r2SCAN+rVV10//rev-vdW-DF2 gives the reaction Ti(CH3CH(CH3)O)* + H* → Ti* + CH3CH(CH3)OH* on Si/Ti-terminated C54-TiSi2(131) (axes a < b < c) (remark: this method puts whole depositions too far uphill) a surface reaction energy ΔE, each adsorbate in its own cell of 1.33 eV.
r2SCAN+rVV10 gives the reaction O-AlMe(OiPr)* + O → O-Al(OiPr)(CH2)* + OH (hydrogen abstraction by a radical; following O-H* + AlMe2(OiPr) → O-AlMe(OiPr)* + CH4; the grafted Al is bonded to one O and one OH of the surface) on hydroxylated α-Al2O3 (0001) with a bridging OH density of 15.3 nm⁻² (simulation cell of area 1.37 nm²) (remark: not checked against measurements) a reaction energy from separated reactants to separated products of -0.30 eV.
optB88-vdW//rev-vdW-DF2 predicts that the elementary step AlH3* + * → AlH2* + H* on Pt(111) (remark: this method puts whole depositions too far uphill; a bond is so stretched that an adsorbate may be little more than its pieces) has a surface reaction energy ΔE, each adsorbate in its own cell of -0.30 eV.
RPBE//rev-vdW-DF2 gives the elementary step BF3* + * → BF2* + F* on Rh(100) (remark: not checked against measurements) a surface reaction energy ΔE, each adsorbate in its own cell of 0.88 eV.